Calculated properties

Compound & Symmetry & Case & Functional & Mean transverse strain [%] \\
\hline
MgCdTe2 & P-4m2 & +1.2% uniaxial strain along [001] & PBEsol & -0.474 \\
rhombohedral Zn5S3Se2 & R3m, rhombohedral & [1-100] axis strained uniaxially by +1.2% & LDA & -0.357 \\
trigonal MoReS2Te2 & P3m1, trigonal & [0001] axis strained uniaxially by +1.6% & PBE+D3(BJ) & -0.182 \\
kesterite CZTSe & I-4, tetragonal & [001] axis strained uniaxially by -4.5% & PBE & 1.761 \\